Computed values

wurtzite GaN (11-20) slab model (space group P63mc, 10 cation layers, no substrate), under -2% biaxial strain, clean surfaces | r2SCAN+rVV10 (remark: not checked against measurements) | in-plane stress along the 5.08 Å cell edge in the bulk crystal at the same strain (tensile positive): -8.76 GPa | in-plane normal stress of the equally strained bulk transverse to the 5.08 Å lattice vector (positive in tension): -7.40 GPa | absolute in-plane shear stress of the equally strained bulk along the 5.08 Å lattice vector: 0.00 GPa | tensile surface stress along the 5.08 Å in-plane lattice vector (compression negative): -0.07 N/m | surface stress σs perpendicular to the 5.08 Å cell vector (negative if compressive): 0.20 N/m | magnitude of the shear component of the surface stress along the 5.08 Å axis: 0.00 N/m